DFT results

| Compound | Space group | Functional | Result | observed |
|---|---|---|---|---|
| Cs2Sn2Se2S3 | R3 | r2SCAN+rVV10 | density 3.97 g/cc; decomposition energy (negative if stable) 46 meV per atom; atomization energy per atom 3.45 eV per atom | - |
| VOBr2 | C2/c, monoclinic | r2SCAN+U+rVV10 | density 3.98 g/cc; decomposition energy (negative if stable) 105 meV per atom | - |
| Mn6Zn2CN | P4/mmm | r²SCAN | density 6.45 g/cc; decomposition energy (negative if stable) -7 meV per atom; atomization energy per atom 3.72 eV per atom; density of states at the Fermi energy 0.36 per eV per atom | - |
| FeCrSeO6 | P312, trigonal | r2SCAN+U | density 5.29 g/cc | - |
| Rb2Ag2GeS4 | C2/c | r²SCAN | density 4.06 g/cc; decomposition energy (negative if stable) -9 meV per atom; atomization energy per atom 3.35 eV per atom | Rb2Ag2GeS4 (monoclinic): density = 4.159 g/cm³ (X-ray density) |
| CoS | P-3m1, trigonal | r2SCAN+rVV10 | density 4.56 g/cc; atomization energy per atom 4.38 eV per atom; density of states at the Fermi energy 0.546 per eV per atom | CoS (P63/mmc): density = 5.95 g/cm³, cohesive energy = 805 kJ/mol (heats of formation) |
| cubic KSbF6 | - | r²SCAN | density 3.49 g/cc; decomposition energy (negative if stable) -244 meV per atom; atomization energy per atom 3.86 eV per atom | density = 3.457 g/cm³ (cubic) |
| Mg2SnS4 | I-4 | r2SCAN+rVV10 | density 2.89 g/cc; decomposition energy (negative if stable) 93 meV per atom; atomization energy per atom 3.87 eV per atom | Mg2SnS4 (orthorhombic, Pnma): density = 3.237 g/cm³ (single crystal, calculated from X-ray cell) |